According to r2SCAN, the (010) surface of Zr5CN4 [Immm] (4.6 Å film) has a work function of 2.43 eV.
According to N12, the (100) surface of Cr5Al [Cmmm] (8.2 Å film) (remark: doubtful) has a work function of 4.54 eV.
According to r2SCAN, tetragonal MnMgSi (100) [P4/nmm] (7.6 Å film) (remark: doubtful) has a work function of 4.15 eV.
According to HSE06, a film, in (100) orientation, of Al8Mo2Nb (about 14 Å thick (on the ordered crystal's own axes)) has a work function of 3.74 eV.
According to r2SCAN, the (010) surface of WMoGeSi3 [Cmcm] (7.9 Å film) has a work function of 4.53 eV.
According to HISS, the (010) surface of TiCoNi2Al2 [Cmmm] (6.2 Å film) has a work function of 5.18 eV.
According to PBEsol, a film, in (11-20) orientation, of YLaO2 (about 13 Å thick (on the ordered crystal's own axes), with Sc for the outermost La) has a work function of 2.65 eV.
At the PBEsol level, the (110) surface of LaY4Au5 [P4/mmm] (10.0 Å film) shows a work function of 3.26 eV.
According to HSE06, a (110) film of Mg3La4Sc (about 11 Å thick) has a work function of 2.90 eV.
According to optPBE-vdW, the (110) surface of Mg3PtPd [Cmcm] (8.8 Å film) has a work function of 3.84 eV.
At the PBEsol level, rhombohedral Ni2Ru5 (11-20) [R-3m] (5.3 Å film) shows a work function of 4.64 eV.
At the r2SCAN+D3(BJ) level, hexagonal ZnPd5 (10-10) [P-62m] (16.3 Å film) shows a work function of 4.65 eV.
According to HISS, a film, in (001) orientation, of Ti5O2 (about 8 Å thick, with Hf for the outermost Ti) has a work function of 2.85 eV.
According to PBEsol, a film, in (001) orientation, of PtFe2 (about 11 Å thick, with Ni for the outermost Fe) has a work function of 5.02 eV.
According to HSE12s, orthorhombic NiCo4 (010) [Immm] (7.0 Å film) (remark: doubtful: the cells may be in different spin or electronic states, so their differences needn't come from the stated change) has a work function of 3.88 eV.
According to HSEsol, an ultrathin sheet of Mn2TaS6 (remark: doubtful: this k-mesh is coarse for a metal) has a work function of 5.14 eV.